scalar-relativistic MP2 run on isolated neutral Li–Cu atom pair, lowest state identified, atoms colliding head-on, vs. initial relative kinetic energy (remark: not checked against measurements) finished: closest-approach distance at 1000 eV = 0.2634 angstrom, closest-approach distance at 3000 eV = 0.1554 angstrom
ωB97M(2)//PBE0-D3(BJ) run on gas-phase reaction In(dmamp)3 → In(dmamp)2 + dmamp, dmamp: 1-dimethylamino-2-methyl-2-propoxo (remark: not checked against measurements) finished: bond strength as the dissociation enthalpy at T = 298 K = 365.2 kJ/mol
RPBE + harmonic transition-state theory on rescaled r2SCAN geometries and vibrations run on Mo in Im-3m, He_i diffusion, He partial pressure 1 bar, ideal dilute solution model, compounds not considered (remark: not checked against measurements; rough, as the barrier is comparable to kT) finished: log₁₀[Φ/(atoms m⁻¹ s⁻¹)] at 100 °C = -59.2, log₁₀[Φ/(atoms m⁻¹ s⁻¹)] at 400 °C = -25.6, log₁₀[Φ/(atoms m⁻¹ s⁻¹)] at 800 °C = -10.0
DFT-r2SCAN run on sinoite (N2OSi2), nitrogen–silicon divacancy, ground-state structure at each charge state q (remark: the supercell may bias an open shell's anisotropy; not checked against measurements) finished: lowest eigenvalue of the elastic dipole tensor in charge state +1, with the Fermi level at the VBM (positive for lattice expansion) = -42.9 eV, middle eigenvalue of the elastic dipole tensor, charge state +1, EF at the valence band maximum (positive for lattice expansion) = -6.0 eV, highest principal component of the elastic dipole tensor, P_max (charge state +1, Fermi level at the valence band maximum, positive for expansion of the host) = 3.6 eV
B2GP-PLYP-D3(BJ)//ωB97X-D3(BJ) run on NF2⁺ formation from gas-phase NHF2 (e⁻ + NHF2 → NF2⁺ + H + 2e⁻) (remark: not checked against measurements) finished: thermochemical threshold Eth(0 K) = 14.68 eV
PBE0-D3(BJ)//ωB97X-D3(BJ) run on OH⁻ + GaCl(OH) fragmentation channel in DEA to gaseous GaCl(OH)2 (remark: not checked against measurements) finished: thermochemical threshold Eth(0 K) = 2.54 eV
DFT-r2SCAN run on interstitial O in amorphous In-Zn oxide (In:Zn = 5:1), at a site where it rests at charge 0 as a peroxide ion, with O bonded to In at 2.19 Å, In at 2.26 Å, In at 2.37 Å, and O bonded to In at 2.18 Å, Zn at 2.20 Å, In at 2.23 Å (remark: a learned potential made the glass; not checked against measurements, and a related check on crystals missed; one site in one model) finished: (0/2−) level relative to the valence band maximum = 0.45 eV
r2SCAN+rVV10 run on wurtzite-phase GaN, (0001) thin film under -1% biaxial strain finished: V/N_cation = 22.27 Å^3, c-to-a ratio = 1.653, average internal cell parameter u, in units of c = 0.3741, average biaxial film stress σf (compressive negative) = -4.8 GPa
PBE0-D3(BJ) run on gaseous MoCl4(thf)2, thf: tetrahydrofuran finished: permanent electric dipole moment = 0.01 D, HOMO eigenvalue = -6.14 eV, computed HOMO-LUMO energy gap = 2.59 eV, zero point energy = 642.9 kJ/mol, standard-state entropy at 298 K = 593 J/(mol K), harmonic vibrational frequency of the most intense IR band = 896 cm^-1
transition-state theory on optB88-vdW//r2SCAN+rVV10 run on a-MoO3 with 4.1 OH/nm² (Mo native oxide model), reaction O-H* + HfCp2Me2 → O-Hf(C5H5)Me2* + CpH (HfCp2Me2 = bis(cyclopentadienyl)dimethylhafnium), lateral cell area 1.46 nm², under 10 Pa of gas (remark: r2SCAN+rVV10 missed its lab check on sticking probabilities; an upper limit; from a constrained structure, not a true saddle; one patch of a glass that a learned potential made; with estimated vibrations) finished: log10 of the net turnover frequency in s⁻¹ at 150 °C, neglecting competing reactions = -1.6, log10 of the net turnover frequency in s⁻¹ at 250 °C, neglecting competing reactions = -1.7, log10 of the net turnover frequency in s⁻¹ at 350 °C, neglecting competing reactions = -1.7, log10 of the net turnover frequency in s⁻¹ at 450 °C, neglecting competing reactions = -1.7
DFT-r2SCAN run on amorphous In-Ga-Zn-O (In:Ga:Zn = 2:1:1), O atom (bonded to 1 In, 1 Ga and 2 Zn; 2.91 Å from the defect) at an O vacancy (charge 0; the missing O was bonded to 1 Ga and 2 Zn; nearest metals Ga at 1.6 Å, Zn at 1.6 Å, Zn at 2.8 Å, Zn at 3.0 Å and Zn at 3.3 Å) (remark: not checked against measurements; a learned potential made the glass; with the core hole its sign may differ) finished: initial-state oxygen 1s core-electron binding energy minus its mean value in the film without defects = 0.42 eV, initial-state contribution to the O 1s binding energy shift, referenced to the same atom with no defect present = -0.02 eV
PBEsol ΔSCF on r2SCAN+rVV10 geometries run on α-cristobalite SiO2(101) with 4.9 single silanols per nm², N atom (in C4H12N2Si; bonded to 2 C and Si; N-C 1.45 Å, N-Si 1.69 Å) of the adsorbed product of the step O-SiH(NMe2)2* + H → O-SiH(NMe2)(NMeCH2)* + H2 (earlier: SiH(NMe2)3 binds at O-H and loses NMe2 as HNMe2), coverage 0.61 per nm² (remark: its lab check passed, but had no case like this; the product may have lower forms) finished: N 1s core-level binding energy (CLBE, from the surface's pre-adsorption vacuum level, aligned to one measured peak) = 404.28 eV